First-principles data

We ran r2SCAN on H₄K₂Mg in I4/mmm, #139 and found that its centroid of the K-projected phonon DOS is 123 cm⁻¹, its centroid of the Mg-projected phonon DOS is 242 cm⁻¹ and its centroid of the H-projected phonon DOS is 813 cm⁻¹.

When BaZnSn in P63/mmc is calculated with r2SCAN, the centroid of the Ba-projected phonon DOS is 74 cm⁻¹, the centroid of the Zn-projected phonon DOS is 121 cm⁻¹ and the centroid of the Sn-projected phonon DOS is 101 cm⁻¹.

When BiMgMnO6 in P-1 is calculated with r2SCAN, the phonon band centre is 362 cm⁻¹, the Debye temperature θD from the average phonon frequency is 695 K, the widest phononic band gap is 0 cm⁻¹, the ZPE is 67.3 meV/atom and the specific heat at constant volume at 298 K is 0.445 J g⁻¹ K⁻¹.

When Li₄N₃Ta in Ibca, #73 is calculated with r2SCAN, the centroid of the Li-projected phonon DOS is 420 cm⁻¹, the centroid of the Ta-projected phonon DOS is 185 cm⁻¹ and the centroid of the N-projected phonon DOS is 509 cm⁻¹.

When AuPt₂S₄ in P2/m, #10 is calculated with r2SCAN, the centroid of the Pt-projected phonon DOS is 143 cm⁻¹, the centroid of the Au-projected phonon DOS is 56 cm⁻¹ and the centroid of the S-projected phonon DOS is 300 cm⁻¹.

We ran r2SCAN on Ca₂F₆Pd in Cmce, #64 and found that its centroid of the Ca-projected phonon DOS is 222 cm⁻¹, its centroid of the Pd-projected phonon DOS is 193 cm⁻¹ and its centroid of the F-projected phonon DOS is 288 cm⁻¹.

When Br₃FeTl in Pnma, #62 is calculated with r2SCAN+U+rVV10, the centroid of the Tl-projected phonon DOS is 42 cm⁻¹, the centroid of the Fe-projected phonon DOS is 144 cm⁻¹ and the centroid of the Br-projected phonon DOS is 104 cm⁻¹.

When BaMgZnS3 in Cmcm is calculated with r2SCAN, the centroid of the Ba-projected phonon DOS is 82 cm⁻¹, the centroid of the Mg-projected phonon DOS is 204 cm⁻¹, the centroid of the Zn-projected phonon DOS is 155 cm⁻¹ and the centroid of the S-projected phonon DOS is 220 cm⁻¹.